Calculated properties

Within PBE, VOs$_{6}$B$_{3}$ (space group Cm) is found to have a formation enthalpy of -0.1 eV/atom.